Calculations on a Cl substitutional on O neighboring a Ca substitutional on Zr in monoclinic zirconium oxide (space group P21/c) (charge -2, spin 1/2, on the O site with 3 Zr at a mean 2.09 Å, about C1 symmetry, nucleus: Zr with 6 O at 2.05 to 2.29 Å and 1 Cl at 2.47 Å, with the most spin) with DD-PBE0 on HSE06 geometries (remark: hardly checked against measurements for such a metal; much of the isotropic part may be the PAW potential's error; the isotropic part is numerically unsure by about 3 MHz; the orbital term is left out, and may be large; the isotropic part lacks core polarization) yield an isotropic ⁹¹Zr hyperfine coupling a of 63.6 MHz.